DFT results

When an O atom (bonded to 1 In and 2 Ga; 3.09 Å from the defect) at an O vacancy holding one H (charge -1; as H on metal; the missing O was bonded to 2 Ga and 1 Zn; nearest metals Ga at 1.5 Å, Ga at 1.7 Å, Zn at 2.1 Å, Zn at 3.2 Å and Zn at 3.4 Å) in amorphous In-Ga-Zn oxide (In:Ga:Zn = 1:1:2) is calculated with DFT-r2SCAN (remark: not checked against measurements; a learned potential made the glass; metals trap two of the electrons, and in HSE06 such forms are almost never as stable as charge +1; without the cell's charged background, about 0.2 eV higher per unit of positive charge; with the core hole its sign may differ), the initial-state chemical shift of the O 1s binding energy from its mean in the defect-free film is 0.24 eV and the change in the atom's initial-state O 1s binding energy on introducing the defect is -0.23 eV.
When an O atom (bonded to 1 Ga and 3 Zn; 3.53 Å from the defect) at interstitial H (charge +1; as a hydroxyl; nearest metals Zn at 2.3 Å, Zn at 2.3 Å, Zn at 2.5 Å, Zn at 2.6 Å and Zn at 2.6 Å) in amorphous Ga-Zn oxide (Ga:Zn = 1:5) is calculated with DFT-r2SCAN (remark: not checked against measurements; a learned potential made the glass; without the cell's charged background, about 0.2 eV higher per unit of positive charge; with the core hole its sign may differ), the initial-state chemical shift of the O 1s binding energy from its mean in the defect-free film is 0.81 eV and the change in the atom's initial-state O 1s binding energy on introducing the defect is 0.00 eV.
When an O atom (bonded to 1 Ga and 2 Zn; 2.77 Å from the defect) at an O vacancy holding one H (charge +1; as H on metal; the missing O was bonded to 1 Ga and 2 Zn; nearest metals Ga at 1.7 Å, Zn at 2.0 Å, Zn at 2.2 Å, Zn at 2.9 Å and Zn at 3.8 Å) in amorphous Ga-Zn-O with Ga:Zn = 1:1 is calculated with DFT-r2SCAN (remark: not checked against measurements; a learned potential made the glass; without the cell's charged background, about 0.2 eV higher per unit of positive charge; with the core hole its sign may differ), the initial-state chemical shift of the O 1s binding energy from its mean in the defect-free film is 0.01 eV and the change in the atom's initial-state O 1s binding energy on introducing the defect is 0.41 eV.
When an O atom (bonded to 1 In, 1 Ga and 2 Zn; 3.32 Å from the defect) at an O vacancy holding two H (charge +2; as one H on metal and a hydroxyl; the missing O was bonded to 2 In and 1 Zn; nearest metals In at 1.8 Å, Zn at 2.5 Å, Zn at 2.7 Å, In at 2.8 Å and Zn at 3.2 Å) in amorphous InGaZnO_x (In/Ga/Zn molar ratio 2/1/2) is calculated with DFT-r2SCAN (remark: not checked against measurements; a learned potential made the glass; the structure isn't a minimum in HSE06; includes a lasting rearrangement of the glass; without the cell's charged background, about 0.2 eV higher per unit of positive charge; with the core hole its sign may differ), the initial-state chemical shift of the O 1s binding energy from its mean in the defect-free film is 0.27 eV and the change in the atom's initial-state O 1s binding energy on introducing the defect is -0.14 eV.
We ran DFT-r2SCAN on an O atom (bonded to 3 In and 1 Zn; 3.87 Å from the defect) at an O vacancy (charge 0; the missing O was bonded to 4 In; nearest metals In at 1.9 Å, In at 2.3 Å, In at 2.6 Å, In at 2.6 Å and In at 2.8 Å) in amorphous InGaZnO_x (In/Ga/Zn molar ratio 3/1/1) (remark: not checked against measurements; a learned potential made the glass; it may ionize in a larger cell; with the core hole its sign may differ) and found that its initial-state chemical shift of the O 1s binding energy from its mean in the defect-free film is 0.22 eV and its change in the atom's initial-state O 1s binding energy on introducing the defect is 0.13 eV.
We ran DFT-r2SCAN on an O atom (bonded to 1 In, 2 Ga and 1 Zn; 3.31 Å from the defect) at an O vacancy with one H 3.9 Å away (charge -1; as H on metal; the missing O was bonded to 2 Ga and 1 Zn; the metals nearest to the vacant site are Zn at 1.2 Å, Ga at 1.8 Å, Ga at 2.2 Å, Zn at 3.1 Å and Zn at 3.6 Å) in amorphous In-Ga-Zn oxide (In:Ga:Zn = 1:3:2) (remark: not checked against measurements; a learned potential made the glass; metals trap two of the electrons, and in HSE06 such forms are almost never as stable as charge +1; includes a lasting rearrangement of the glass; without the cell's charged background, about 0.2 eV higher per unit of positive charge; with the core hole its sign may differ) and found that its initial-state chemical shift of the O 1s binding energy from its mean in the defect-free film is 0.01 eV and its change in the atom's initial-state O 1s binding energy on introducing the defect is -0.13 eV.
When an O atom (bonded to 2 In and 2 Zn; 3.29 Å from the defect) at an O vacancy holding one H (charge +1; as H on metal; the missing O was bonded to 4 Zn; nearest metals Zn at 1.8 Å, Zn at 1.8 Å, Zn at 2.0 Å, Zn at 2.4 Å and Zn at 3.1 Å) in amorphous In-Zn-O with In:Zn = 1:2 is calculated with DFT-r2SCAN (remark: not checked against measurements; a learned potential made the glass; without the cell's charged background, about 0.2 eV higher per unit of positive charge; with the core hole its sign may differ), the initial-state chemical shift of the O 1s binding energy from its mean in the defect-free film is -0.04 eV and the change in the atom's initial-state O 1s binding energy on introducing the defect is 0.00 eV.
When an O atom (bonded to 1 In and 2 Zn; to 2 In and 2 Zn without the defect; 3.39 Å from the defect) at an O vacancy holding two H (charge +2; as one H on metal and a hydroxyl; the missing O was bonded to 1 In and 2 Zn; nearest metals Zn at 1.7 Å, In at 2.1 Å, Zn at 2.5 Å, In at 3.4 Å and In at 3.5 Å) in amorphous In-Zn oxide (In:Zn = 2:1) is calculated with DFT-r2SCAN (remark: not checked against measurements; a learned potential made the glass; without the cell's charged background, about 0.2 eV higher per unit of positive charge; with the core hole its sign may differ), the initial-state chemical shift of the O 1s binding energy from its mean in the defect-free film is -0.26 eV and the change in the atom's initial-state O 1s binding energy on introducing the defect is -0.03 eV.